Simulation summary

Formula & Space group & Theory & R2SCAN gap with the coupling [eV] & experimental value \\
\hline
C5H12ClN & P21/c & r2SCAN + SOC & 4.99 & - \\
tetragonal Al2AuAgTe4 & I-4 & r2SCAN + SOC & 1.06 & - \\
rhombohedral PbK2GeBr6 & R3 & r2SCAN + SOC & 1.34 & - \\
monoclinic CaSnP2O8 & C2/c & r2SCAN + SOC & 4.48 & - \\
MgAl2(PO4)2(OH)2·8H2O & P-1 & r2SCAN + SOC & 5.79 & - \\
triclinic TaSbO4 & P-1 & r2SCAN + SOC & 2.93 & TaSbO4 (phase not stated): band gap 3.7 eV (powder) \\
RbHgAuSe2 & P2/c & r2SCAN + SOC & 1.43 & - \\
Ca2InVO6 & P21/c & r2SCAN + SOC & 2.30 & - \\
triclinic Na6Zn(SO4)4·2H2O & P-1 & r2SCAN + SOC & 5.83 & - \\
monoclinic InTeF & P21/m & r2SCAN + SOC & 1.22 & - \\
monoclinic uranyl molybdate & P21/c & r2SCAN + SOC & 2.26 & - \\
CsKPdS2 & Imm2 & r2SCAN + SOC & 1.27 & - \\
cubic NiCs2H6 & Fm-3m & r2SCAN + SOC & 3.67 & - \\
triclinic C10H5F4MnO2 & P-1 & r2SCAN + SOC & 3.38 & - \\
rhombohedral Sr4Se3S & R-3m & r2SCAN + SOC & 2.53 & - \\
GaC4N2H4I3 & P-1 & r2SCAN + SOC & 2.35 & - \\